BaMnS2 in Pnma, element: S / r2SCAN / average S 2p3/2 screening shift 0.72 eV